Calculated properties

According to r2SCAN, Na2CN2 (C2/m) has a net spin moment of 0.0 μB/atom.
At the r2SCAN's bands fitted to HSE06's (with spin-orbit coupling) level, PbZrO₄ (P2/c, No. 13) (temperature: 900, bands: hse06, carriers: electrons, doping: 19) shows an electronic band gap used (HSE06 hybrid functional, spin-orbit effects included) of 3.31 eV.
At the r2SCAN level, garnet-type Ca₃Tm₂Ge₃O₁₂ (remark: 4f moments left out) shows a net spin moment of 0.0 μB/atom.
At the r2SCAN+DMFT at 600 K with J = 0.2 eV and a fixed double counting level, MnSn₂ (I4/mcm, No. 140) (j: 0.2, double counting: fixed, bands: r2scan, kelvin: 600, wavelength: 5000) shows a band gap in the paramagnetic state (DMFT optics) of 0.0 eV, a DMFT reflectance at 5000 nm of 83 %, a DMFT-calculated linear absorption coefficient for 5000 nm light of 27.1 per μm, a ratio of DMFT to DFT optical spectral weight up to 0.5 eV of 90 %, a DMFT solar absorptance of a flat metal surface of 39 % and a DMFT luminous transmittance of a 10 nm thick metallic film of 11 %.
According to r2SCAN+rVV10, the Zn₂PN₃(100) surface (Cmc2₁, No. 36) has an ionization potential (IP) of 5.4 eV.
According to r2SCANh, Ba3ZnTa2O9 (P-3m1) has a net spin moment of 0.0 μB/atom.
At the r2SCAN+rVV10 level, Mg₂Ge₂As₃P (C2, No. 5) shows a calculated band gap of 1.5 eV.
At the r2SCAN level, Sr₂MnZn₂As₂O₂ (I4/mmm, No. 139) (remark: the magnetic order is undecided) shows a maximum atomic magnetic moment μ_max of 3.93 μB, a saturation magnetization of 0.36 T, an absolute value of the spin polarization at EF of 36 % and an energy of the lowest non-ferromagnetic order relative to the ferromagnetic state of -4 meV per magnetic atom.
According to HSE06, CaCu3Sn4O12 (Im-3) (remark: with a line 97% as strong at 517 cm⁻¹) has a position of the strongest Raman peak (HSE06) of 416 cm^-1.
According to LDA, MgGeO₃ (Pbca, No. 61) has a B0 of 124 GPa. Experimentally, MgGeO3 (ilmenite, R-3) has a bulk modulus of 187 GPa (powder, isothermal, K' assumed 4, cubic anvil press XRD).
At the HSE06 level, La₃BiS₆ (R-3, No. 148) shows a calculated band gap of 3.1 eV.
At the derived from AMSET without the carriers' screening of phonons (r2SCAN's bands fitted to HSE06's, with spin-orbit coupling), and from the phonons' Boltzmann equation (r2SCAN) level, Cu2GaAlSe4 (I-4) shows a peak p-type ZT at 900 K with the lattice thermal conductivity scaled from 300 K of 0.779.